First-principles data

We ran r2SCAN on Nb2MoCN2 in Pmm2 and found that its calculated band gap E_g is 0.00 eV.
When Ge11S2 in #63 is calculated with HSE06, the calculated band gap E_g is 0.57 eV.
When Cd2SnSe4 in I-4 is calculated with HSE06, the calculated band gap E_g is 1.66 eV.
When GaAlSeS in P63mc is calculated with HSE06, the calculated band gap E_g is 2.17 eV.
We ran HSE06 on Rh2Ge3Te3 in Pca21 and found that its calculated band gap E_g is 0.60 eV.
We ran r2SCAN on Zr5CuSn3 in P63/mcm and found that its calculated band gap E_g is 0.00 eV.
When RbReO4 in I41/a is calculated with DD-RSH-CAM with spin-orbit coupling, the calculated band gap E_g is 8.39 eV.
We ran HSE06 on 3R-MoTe2 and found that its calculated band gap E_g is 1.24 eV. Experiment gives MoTe2 (2H, P63/mmc) a band gap of 1.0 eV (indirect, bulk).
We ran HSE06 on ordered In3AsSe2.5S0.5 in #6 and found that its calculated band gap E_g is 0.00 eV.
We ran HSE06 on TiAu3NaTe4 in #215 and found that its calculated band gap E_g is 1.48 eV.
When Al2Ca2Ge2Te in #186 is calculated with r2SCAN, the calculated band gap E_g is 0.18 eV.
When Cs4MgCd5Te8 in I222 is calculated with HSE06, the calculated band gap E_g is 2.64 eV.
When ordered Mg0.4Cd0.2Zn0.4S in #4 is calculated with HSE06, the calculated band gap E_g is 3.56 eV.
When LiB28N28 in P-1 is calculated with r2SCAN+D4, the calculated band gap E_g is 0.83 eV.
When VFeO4 in #63 is calculated with r2SCAN+U, the calculated band gap E_g is 2.42 eV. Experiment gives VFeO4 (P-1) an optical gap of 2.1 eV.
We ran r2SCANh on AcKTe2 in #166 and found that its calculated band gap E_g is 2.73 eV.
We ran HSE06 on Cu2Ga2GeSiS8 in C2 and found that its calculated band gap E_g is 3.14 eV.
When CdHg2S3 in #9 is calculated with G0W0 with spin-orbit coupling, the calculated band gap E_g is 0.80 eV.
When CuLi2I3 in #36 is calculated with HSE06, the calculated band gap E_g is 4.12 eV.
When SnCo3CrWTiGe2 in #31 is calculated with r2SCAN, the calculated band gap E_g is 0.00 eV.
We ran DD-RSH-CAM with spin-orbit coupling on alarsite (AlAsO4) and found that its calculated band gap E_g is 9.28 eV.
We ran HSE06 on rock-salt BaTe in #225 and found that its calculated band gap E_g is 2.30 eV.
We ran evGW0 on Zn2Mg9As4Te5 in #166 and found that its calculated band gap E_g is 1.82 eV.
When ordered RuGe0.75Si0.25 in #146 is calculated with HSE06, the calculated band gap E_g is 0.62 eV.